First-principles data

wurtzite indium monoarsenide [P63mc, No. 186] | PBEsol+D3(BJ) | lowest optical phonon at the zone centre (negative if imaginary) 35.01 cm⁻¹
chalcopyrite cadmium silicon diarsenide | PET-OMAD-S+D3(BJ) (machine-learned potential) | volume 23.0 Å³ per atom
orthorhombic TaSbO5 [Amm2, No. 38] | DFT-PBEsol | formation energy -2.05 eV per atom
α-MgH2 [P42/mnm], at 8 GPa | DFT-PBE | mean electron effective mass 0.53 electron masses
rhombohedral Sn2Si2CGe3 [R3m, No. 160] | PET-OMat-S (machine-learned potential) | shear modulus (Hill average) 16.24 GPa | Young's modulus (Hill average) 44.66 GPa | elastic constant C11 66.98 GPa | elastic constant C12 57.57 GPa | elastic constant C13 40.27 GPa | elastic constant C33 138.9 GPa
trigonal Ga3InSe2S2 [P3m1, No. 156], +3% biaxial strain in the (0001) plane | PBE+D3(BJ) | hole mass (harmonic mean over directions) 0.160 m_e | energy relative to the unstrained cell 13.44 meV/atom | mean in-plane stress, positive in tension 2.889 GPa
tetragonal VZr2HfO8 [I-42m, No. 121] | DFT-PBEsol | calculated band gap 0.00 eV
In2Ga3Al3N8 [Cm], +0.5% uniaxial strain along [001] | DFT-PBE | lattice constant a 21.95 Å | lattice constant b 3.258 Å | lattice constant c 5.726 Å | density 5.301 g/cm³ | mean distance to the nearest neighbour 1.949 Å | shortest distance from In to its first shell of neighbours 2.105 Å
Cs3Cl2Br [Immm], -3.6% uniaxial strain along [100] | DFT-PBEsol (remark: without LO-TO splitting) | highest zone-center phonon frequency 121 cm⁻¹
LaGdO2S [P3m1] | MACE-MPA-0 (machine-learned potential) | lowest optical phonon at the zone centre (negative if imaginary) 97.82 cm⁻¹
In8Te4Se3S, isolated sheet, +3% biaxial strain in its plane | PBE0@PBE (remark: doubtful) | ionization potential 6.16 eV
tetragonal BiAgNa2Sb2 [P-4m2, No. 115] | DFT-PBEsol | density 5.911 g/cm³ | mean distance to the nearest neighbour 3.087 Å | lattice constant a 4.682 Å | lattice constant c 7.771 Å | mean distance from the Na site to its 9 nearest neighbours 3.431 Å